substitutional H at a lattice site 5.2 Å below the ferromagnetic Ni(100) surface, H at the vacancy edge, cost of creating the vacancy included by rev-vdW-DF2 (remark: this method missed its lab check on pure metals) → substitutional energy of H in place of Ni (H from ½ H2 gas, Ni to FM bulk Ni) 1.34 eV